Computed values

CoAuS2 in #194, p-type transport / r2SCAN + SOC (remark: The undoped crystal's own electrons and holes change the coefficient by 10 μV/K or more up to 10¹⁹ per cm³ at 600 K and up to 10²⁰ at 900 K, and the second set's often at heavier doping and lower temperature too. Those values, of which some even have their sign reversed, hang on the gap, and on giving electrons and holes the same relaxation time. r2SCAN usually makes a gap too narrow. HSE06 gives these bands a gap of 1.17 eV) / thermoelectric power (TEP) at 600 K with doping of 1e+18 per cubic centimetre: -88 uV/K / thermoelectric power (TEP) at 600 K with doping of 1e+21 per cubic centimetre: 93 uV/K
CuGaTe2 in #156, CB electrons / HSE06 + SOC / thermoelectric power (TEP) at 600 K with doping of 1e+18 per cubic centimetre: -32 uV/K / thermoelectric power (TEP) at 600 K with doping of 1e+19 per cubic centimetre: -41 uV/K / thermoelectric power (TEP) at 600 K with doping of 1e+20 per cubic centimetre: -97 uV/K / thermoelectric power (TEP) at 600 K with doping of 1e+21 per cubic centimetre: -81 uV/K
LiBaSb in #194, p-type transport / HSE06 + SOC / thermoelectric power (TEP) at 600 K with doping of 1e+21 per cubic centimetre: 38 uV/K
SnS2 in R-3m, holes / HSE06 + SOC / thermoelectric power (TEP) at 600 K with doping of 1e+18 per cubic centimetre: 801 uV/K / thermoelectric power (TEP) at 600 K with doping of 1e+19 per cubic centimetre: 603 uV/K / thermoelectric power (TEP) at 600 K with doping of 1e+20 per cubic centimetre: 405 uV/K / thermoelectric power (TEP) at 600 K with doping of 1e+21 per cubic centimetre: 215 uV/K